We ran SCAN on a nanosheet of Sn2SO (remark: doubtful) and found that its ionization potential is 5.30 eV. When a nanosheet of ZrSnS2Se2 (uniaxially strained by +2% along a shortest lattice vector) is calculated with LAK (remark: doubtful), the ionization potential is 6.52 eV. We ran HSE on a nanosheet of CaCdCl4 (uniaxial strain εyy = +3%, y in-plane and ⊥ shortest lattice vector) and found that its ionization potential is 8.96 eV. When a nanosheet of ScSbSeTe2 is calculated with GGA-PBE (remark: doubtful), the ionization potential is 5.79 eV. We ran DFT-LDA on a nanosheet of Zr4S5Se3 and found that its ionization potential is 6.11 eV. We ran GGA-PBEsol on a nanosheet of SnO (biaxial in-plane strain ε = +2%) and found that its ionization potential is 5.38 eV. When a nanosheet of HfSnS4 (same cell size and shape as TiSnS4) is calculated with r²SCAN, the ionization potential is 6.47 eV. We ran HSE on a sheet of WTe2 and found that its ionization potential is 4.98 eV. When a nanosheet of GeSe (uniaxially strained by +4.8% along a shortest lattice vector) is calculated with optB86b-vdW (remark: doubtful: the k-points may have missed a band edge, or a crossing of bands), the ionization potential is 4.76 eV. We ran GGA-PBE on a nanosheet of Hf3TiS8 (biaxial in-plane strain ε = +1%) and found that its ionization potential is 6.23 eV. We ran GGA-PBE on a nanosheet of Bi2Se3 and found that its ionization potential is 6.00 eV. When a nanosheet of Sn3SSe5 is calculated with r²SCAN (remark: doubtful), the ionization potential is 6.33 eV. We ran DFT-LDA on a sheet of InGaSe2 (+2.25% biaxial strain in its plane) (remark: doubtful) and found that its ionization potential is 6.11 eV. We ran HSE06@PBE on a nanosheet of Bi2S3 and found that its ionization potential is 6.77 eV. We ran GGA-PBE on a sheet of HfS2 (on the lattice of TaS2) and found that its ionization potential is 5.66 eV. We ran r2SCAN+D3(BJ)-ATM on a nanosheet of ZrSeTe and found that its ionization potential is 5.04 eV. We ran DFT-LDA on a sheet of InI and found that its ionization potential is 4.78 eV. We ran revPBE on a sheet of WMoS4 and found that its ionization potential is 5.74 eV. When a nanosheet of HfZr2S6 (uniaxial strain εyy = +1.5%, y in-plane and ⊥ shortest lattice vector) is calculated with GGA-PBEsol, the ionization potential is 6.34 eV. We ran PBE+D3 on a nanosheet of As4S3Se3 (remark: doubtful) and found that its ionization potential is 5.20 eV. We ran GGA-PBEsol on a sheet of BiSbSeTe2 (+1.5% biaxial strain in its plane) (remark: doubtful) and found that its ionization potential is 5.34 eV. When a nanosheet of Mg2SnSe6S is calculated with PW91 (remark: doubtful), the ionization potential is 6.27 eV. We ran HSE on a sheet of BePO3 and found that its ionization potential is 7.64 eV. We ran WC on a nanosheet of PbSnO2 (biaxial in-plane strain ε = +0.8%) and found that its ionization potential is 4.37 eV. When a nanosheet of NbMo2ReS8 (biaxial in-plane strain ε = +1%) is calculated with GGA-PBE, the ionization potential is 5.45 eV. We ran GGA-PBE on a nanosheet of GeYSbSe4 (same cell size and shape as GeBiSbSe4) and found that its ionization potential is 5.84 eV. We ran rev-vdW-DF2 on a nanosheet of GeSb2Se4 (remark: doubtful) and found that its ionization potential is 5.03 eV. When a nanosheet of SnBiSbTe4 is calculated with HSE06@PBE (remark: doubtful), the ionization potential is 4.90 eV. When a sheet of GeBiGaSe4 is calculated with HSE06@PBE, the ionization potential is 5.61 eV. We ran GGA-PBEsol on a sheet of ScTeCl (+3.6% uniaxial strain in its plane, at right angles to a shortest lattice vector) and found that its ionization potential is 6.90 eV. When a sheet of SnSe2 is calculated with GGA-PBEsol, the ionization potential is 5.98 eV. When a nanosheet of Ge2S3Se is calculated with DFT-LDA (remark: doubtful), the ionization potential is 6.12 eV.